| compound | space group | functional | remark | highest zone-center phonon frequency [cm⁻¹] |
|---|---|---|---|---|
| strontium vanadium palladium sulfide SrV2PdS8 | P-3 | r2SCAN+D3(BJ) | without LO-TO splitting | 535 |